First-principles data

[HISS] V_O + N near the interface of a-Al₂O₃ on a-InGaZnO₄, 1.6 Å from interface 2 on the amorphous InGaZnO₄ side (remark: one site in one model; includes a wider rearrangement of the stack; a lower structure may be missing; an unsure charge correction; not checked against measurements): binding energy of N relative to a free N atom (positive if bound), Fermi level at the VBM of amorphous InGaZnO₄ = 5.00 eV, energy released on binding a free N atom, with the Fermi level at mid-gap of amorphous InGaZnO₄ = 1.79 eV
[hybrid DFT (HSE06)] V_O + N near the interface of a-SiO₂ on a-InGaZnO₄, 0.8 Å from interface 1 on the amorphous InGaZnO₄ side (remark: one site in one model; not checked against measurements): dissociation energy for release of a free N atom, defect charge q = +1 in both initial and final states = 4.35 eV, dissociation energy for release of a free N atom, defect charge q = 0 in both initial and final states = 5.22 eV
[hybrid DFT (HSE06)] V_O + N near the interface of a-Al₂O₃ on a-InGaZn₄O₇, 5.2 Å from interface 1 on the amorphous Al₂O₃ side (remark: one site in one model; a nearby site is lower; a lower state of another sort isn't counted; includes a wider rearrangement of the stack; a lower structure may be missing; not checked against measurements): binding energy of N relative to a free N atom (positive if bound), Fermi level at the VBM of amorphous InGaZn₄O₇ = 0.71 eV, energy released on binding a free N atom, with the Fermi level at mid-gap of amorphous InGaZn₄O₇ = 1.94 eV, energy released on binding a free N atom, with the Fermi level at the conduction-band minimum of amorphous InGaZn₄O₇ = 3.97 eV
[HISS] V_O + N near the interface of a-Al₂O₃ on a-InGa₃Zn₂O₈, 4.9 Å from interface 1 on the amorphous InGa₃Zn₂O₈ side (remark: one site in one model; a lower structure may be missing; includes a wider rearrangement of the stack; not checked against measurements): dissociation energy for release of a free N atom, defect charge q = +2 in both initial and final states = 2.43 eV, binding energy of N relative to a free N atom (positive if bound), Fermi level at the VBM of amorphous InGa₃Zn₂O₈ = 4.16 eV, energy released on binding a free N atom, with the Fermi level at mid-gap of amorphous InGa₃Zn₂O₈ = 2.43 eV
[DFT (r2SCAN)] an O vacancy with added N near the interface of amorphous HfO2 on amorphous InGa3Zn2O8, 0.1 Å into the amorphous HfO2 from interface 2 (remark: one site in one model; the defect moves or rebonds away from this site; a lower structure may be missing; not checked against measurements): energy released on binding a free N atom, with the Fermi level at the conduction-band minimum of amorphous InGa₃Zn₂O₈ = 3.14 eV